Computed values

ordered Hf0.75Ti0.25Fe [P4/mmm, tetragonal] by r2SCAN meta-GGA => K_0 186 GPa
Zr7Cr6 [R-3m, rhombohedral] by MACE-MPA-0 (machine-learned potential) => K_0 108 GPa
2H-NbS2 [P63/mmc, hexagonal], initial structure trigonal prismatic 2H by rVV10 => K_0 52 GPa [measured: NbS2 (phase not stated): bulk modulus = 57 GPa]
Y2Ni3 [Cmce, orthorhombic], constrained to the Sc2Ni3 lattice by HSE06 hybrid DFT => K_0 177 GPa